a substrate-free ZrO2 film 6 cation layers thick, cut parallel to the (001) plane of the antipolar Pbca crystal (indexed on a 10.1 × 5.3 × 5.1 Å cell, bare, doped with 2 Gd for Zr and 1 O vacancy per 53 Å² cell, dopants in the outermost cation layer) was studied in r2SCAN+rVV10 (remark: not checked against measurements; includes a lasting rearrangement of the host), where its dopant formation energy with bixbyite Gd2O3 as source and monoclinic ZrO2 as sink equals -0.333 eV per Gd and its change in the vacuum level difference across the slab relative to the undoped slab (surface closer to the dopants minus surface farther away) equals -0.08 eV.